Q: What does a dielectric-dependent hybrid + spin-orbit coupling give for the interface of Bi0.5Y0.5InO3 with PbTiO3, strained to PbTiO3 (001) (remark: this method failed a lab check: barrier for electrons)?
A: The conduction band offset ΔE_c (positive if lower in Bi0.5Y0.5InO3) is -1.589 eV.

Task: estimate the HSE06 + spin-orbit coupling result for the interface of In0.25Ga0.75As0.5625P0.4375 with In0.3125Al0.4375Ga0.25As0.625P0.375, strained to GaAs (001).
Answer: conduction band offset ΔE_c (positive if lower in In0.25Ga0.75As0.5625P0.4375) 0.271 eV, valence band offset ΔE_v (positive if lower in In0.3125Al0.4375Ga0.25As0.625P0.375) 0.177 eV, computed bandgap of In0.25Ga0.75As0.5625P0.4375 1.470 eV and computed bandgap of In0.3125Al0.4375Ga0.25As0.625P0.375 1.919 eV

Q: What does HSE06 + spin-orbit coupling give for the interface of Cd0.6875Zn0.3125S with MgS, strained to GaAs (001)?
A: The conduction band offset ΔE_c (positive if lower in Cd0.6875Zn0.3125S) is 1.207 eV, the valence band offset ΔE_v (positive if lower in MgS) is 0.975 eV, the computed bandgap of Cd0.6875Zn0.3125S is 2.353 eV and the computed bandgap of MgS is 4.534 eV.

Task: estimate the HSE06 + spin-orbit coupling result for AlAs0.625P0.375/In0.4375Al0.1875Ga0.375P on GaAs(001).
Answer: conduction band offset ΔE_c (positive if lower in AlAs0.625P0.375) 0.321 eV, valence band offset ΔE_v (positive if lower in In0.4375Al0.1875Ga0.375P) -0.079 eV, computed bandgap of AlAs0.625P0.375 1.935 eV and computed bandgap of In0.4375Al0.1875Ga0.375P 2.177 eV

Task: estimate the HSE06 + spin-orbit coupling result for the interface of AlP with In0.125Ga0.875As0.4375P0.5625, strained to AlP (001).
Answer: conduction band offset ΔE_c (positive if lower in AlP) 0.552 eV, valence band offset ΔE_v (positive if lower in In0.125Ga0.875As0.4375P0.5625) -0.991 eV, computed bandgap of AlP 2.250 eV and computed bandgap of In0.125Ga0.875As0.4375P0.5625 1.810 eV

Q: What does HSE06 + spin-orbit coupling give for the interface of Hg0.3125Zn0.4375Cd0.25Se0.625Te0.375 with CdTe0.125Se0.875, strained to GaSb (001)?
A: The conduction band offset ΔE_c (positive if lower in Hg0.3125Zn0.4375Cd0.25Se0.625Te0.375) is 0.024 eV, the valence band offset ΔE_v (positive if lower in CdTe0.125Se0.875) is 0.317 eV, the computed bandgap of Hg0.3125Zn0.4375Cd0.25Se0.625Te0.375 is 0.888 eV and the computed bandgap of CdTe0.125Se0.875 is 1.229 eV.

Q: What does HSE06 + spin-orbit coupling give for the interface of Cd0.4375Hg0.5625Se with ZnTe, strained to ZnTe (001)?
A: The conduction band offset ΔE_c (positive if lower in Cd0.4375Hg0.5625Se) is 1.978 eV, the valence band offset ΔE_v (positive if lower in ZnTe) is -0.382 eV, the computed bandgap of Cd0.4375Hg0.5625Se is 0.393 eV and the computed bandgap of ZnTe is 1.989 eV.

Q: What does a dielectric-dependent hybrid + spin-orbit coupling give for the interface of β-Ga2O3 with β-Ga1.75In0.25O3, strained to β-Ga2O3 (010)?
A: The conduction band offset ΔE_c (positive if lower in β-Ga2O3) is -0.237 eV, the computed bandgap of β-Ga2O3 is 5.041 eV and the computed bandgap of β-Ga1.75In0.25O3 is 4.846 eV.